1. corundum-type Ga2O3, N dopant on an O site (N_O), defects of charge -1 at 1 × 10²⁰ cm⁻³, no scattering by free electrons or holes: HSE06 (partly with r2SCAN force constants) + T-matrix and Boltzmann transport (remark: the same calculation in r2SCAN missed its lab check on dopants that give free carriers; the defect's scattering is probably a little low) average phonon-defect scattering rate at 1.5 THz 0.13 ns⁻¹, average phonon-defect scattering rate at 2 THz 0.54 ns⁻¹, average phonon-defect scattering rate at 3 THz 7.0 ns⁻¹, average phonon-defect scattering rate at 4 THz 31 ns⁻¹, average phonon-defect scattering rate at 6 THz 23 ns⁻¹, average phonon-defect scattering rate at 8 THz 47 ns⁻¹
2. 4H-SiC (space group P63mc, #186), H at an interstitial site (H_i), polytype 4H, defect charge -1, defect conc. 1E20/cm3, excl. free-carrier scattering: PBEsol (partly with r2SCAN force constants) + T-matrix and Boltzmann transport (remark: the same calculation in r2SCAN missed its lab check on dopants that give free carriers; the defect's scattering is probably a little low) average phonon-defect scattering rate at 2 THz 0.13 ns⁻¹, average phonon-defect scattering rate at 3 THz 0.72 ns⁻¹, average phonon-defect scattering rate at 4 THz 2.7 ns⁻¹, average phonon-defect scattering rate at 6 THz 47 ns⁻¹, average phonon-defect scattering rate at 8 THz 110 ns⁻¹, average phonon-defect scattering rate at 12 THz 32 ns⁻¹
3. wurtzite ZnO (space group P63mc), As on Zn's site, charge +1, no free-carrier scattering, 1e20 defects/cm³: r2SCAN + T-matrix and Boltzmann transport (remark: this method missed its lab check on dopants that give free carriers; the defect's scattering is probably a little low) average phonon-defect scattering rate at 1.5 THz 32 ns⁻¹, average phonon-defect scattering rate at 2 THz 110 ns⁻¹, average phonon-defect scattering rate at 3 THz 64 ns⁻¹, average phonon-defect scattering rate at 4 THz 69 ns⁻¹